Q: What does HSE06 give for La4Y3ScO12 (P-1, triclinic) (remark: doubtful: it includes the strain energy of another functional's geometry)?
A: The ΔH_mix relative to LaScO3 (Pnma) and LaYO3 (Pnma) is 10.16 meV per atom.